Simulation summary

[DFT-LDA] ZrSnO4 in I-4m2, (100) surface, 5.9 Å film: electron affinity = 4.13 eV
[LDA+U] MnZnF4(010) in P2_1/c, monoclinic, 9.6 Å thick (remark: not the ground state): net moment = 0.83 μB/atom
[DFT (r2SCAN)] CoCrAs2(010) in Pmn2_1, orthorhombic, 10.7 Å thick: net moment = 0.73 μB/atom
[DFT (PBEsol)] Pt9Sn2Bi in P4/mmm, tetragonal, neutral C at an interstitial site, 24-atom simulation cell, with respect to the elemental phases: defect formation energy = 2.80 eV